DFT results

monoclinic Mg2SnGeN4 (#7) by r²SCAN+rVV10 (remark: doubtful: it includes the strain energy of another functional's geometry) → formation energy referenced to the Pna21 phases of MgGeN2 and MgSnN2 5.264 meV atom⁻¹